First-principles data

formula & space group & theory & result \\
\hline
La$_{3}$Tm$_{2}$Ru$_{2}$ & C2/c, No. 15 & r2SCAN & mass density 8.26 g/cm³; ΔE vs. competing phases 23 meV per atom; electronic DOS g(E$_{F}$) 0.89 per eV per atom \\
SrHf$_{2}$ZrN$_{4}$ & P2/m, No. 10 & r2SCAN & shear modulus of elasticity 153 GPa; Young's modulus 371 GPa \\